Simulation summary

crystal, symmetry, case, method, remark, highest phonon wavenumber at q = 0 (without LO–TO splitting) [cm⁻¹], observed
FrNS3, "R3m, no. 160", -, GGA-PBEsol, without LO-TO splitting, 807, -
β-mercuric iodide, -, -, MACE-MPA-0+D3(BJ) (machine-learned potential), without LO-TO splitting, 190, "HgI2 (red, P42/nmc): highest zone-centre phonon 144 cm⁻¹ (single crystal, B1g mode; some weaker modes not observed, Raman)"
Mg-Ti-Zn-Pt compound MgTiZnPt, "F-43m, no. 216", -, GGA-PBEsol, without LO-TO splitting, 300, -
lanthanum zirconium tantalum oxide (LaZrTaO6), "P4_2nm, no. 102", -, SevenNet-l3i5 (machine-learned potential), without LO-TO splitting, 767, -
YAsO3, "R3m, no. 160", -, GGA-PBEsol, without LO-TO splitting, 725, -
chalcopyrite copper aluminum diselenide, -, +2.25% [110] uniaxial strain, PET-OMat-S (machine-learned potential), without LO-TO splitting, 345, -
rubidium silver tin chloride (RbAgSnCl6), "P312, no. 149", -, r²SCAN, without LO-TO splitting, 297, -
Ti-Ir-Au compound Ti4IrAu, "P4/mmm, no. 123", -, GGA-PBEsol, without LO-TO splitting, 337, -
fluorine, "C2/m, no. 12", at 3 gigapascals, r²SCAN+D3(BJ), without LO-TO splitting, 1033, -
BaZn2SnGe, Imm2, -, GGA-PBEsol, without LO-TO splitting, 201, -
molybdenum trichloride, "R-3c, no. 167", -, PBE0, not the ground state; without LO-TO splitting, 335, -
zirconium disilicide, "Cmcm, no. 63", -1% (001) biaxial strain, GGA-PBEsol, without LO-TO splitting, 449, -